The reaction SiH3Cl → SiH3* + Cl* on amorphous HfO₂ with 6.7×10¹⁴ OH/cm² (in-plane cell area 1.19 nm², pressure of the gas 10 Pa) was studied in transition-state theory on optB88-vdW//r2SCAN+rVV10 (remark: r2SCAN+rVV10 missed its lab check on sticking probabilities; a lower path may exist; an adduct forms first, over the path's highest saddle; one patch of a glass that a learned potential made), where its decadic logarithm of the rate coefficient in s⁻¹ for reaction out of the adsorbed state at 250 °C equals 12.7 and its log10 of the forward turnover frequency in s⁻¹ at 250 °C, neglecting the reverse reaction equals 3.7. The reaction RuCp2 → Ru(C5H5)* + C5H5* (opening one of the surface's Si-N bonds; RuCp2 = bis(cyclopentadienyl)ruthenium) on a-Si₃N₄ with 4.3 F/nm² and 4.3 NH/nm² (in-plane cell area 1.16 nm², pressure of the gas 10 Pa) was studied in transition-state theory on ωB97M-V//r2SCAN+rVV10 (remark: r2SCAN+rVV10 missed its lab check on sticking probabilities; a higher saddle may lie on the way; crowded by its periodic images; its edge-sharing tetrahedra may be unusually reactive; one patch of a glass that a learned potential made; the saddle covers only part of the step; the slab has a lower form; with estimated vibrations), where its decadic logarithm of the rate coefficient in s⁻¹ for reaction out of the adsorbed state at 250 °C equals -16.6. Within transition-state theory on rev-vdW-DF2//r2SCAN+rVV10, the reaction [C4H9S]* + SiH3(NiPr2) → NiPr2* + [C4H9S]SiH3 (SiH3(NiPr2) = (diisopropylamino)silane) at a full inhibitor layer of butanethiol (bound by BuSH → C4H9S* + ½ H2; 6.1 per nm²), less one molecule per cell, on W (110), bare (in-plane cell area 1.48 nm², pressure of the gas 10 Pa) (remark: not checked against measurements; from a constrained structure, not a true saddle; the reference layer relaxed to a lower form; with estimated vibrations) is found to have a decadic logarithm of the rate coefficient in s⁻¹ for reaction out of the adsorbed state at 250 °C of -17.5. Within transition-state theory on rev-vdW-DF2//r2SCAN+rVV10, the reaction Hf(NMe2)4 → C8H23HfN4* + H* (by C-H scission; Hf(NMe2)4 = tetrakis(dimethylamido)hafnium) at a full inhibitor layer of butanethiol (bound by BuSH → C4H9S* + ½ H2; 6.5 per nm²), less one molecule per cell, on pristine NiAl(110) (in-plane cell area 0.92 nm², pressure of the gas 10 Pa) (remark: not checked against measurements; a lower path may exist; a surface atom is drawn up, over an unknown barrier; from a constrained structure, not a true saddle; the reference layer relaxed to a lower form; with estimated vibrations) is found to have a decadic logarithm of the rate coefficient in s⁻¹ for reaction out of the adsorbed state at 250 °C of -35.2.